Calculated properties

Sr4Ti4O11 [Amm2, #38] / r²SCAN / bulk modulus: 163 GPa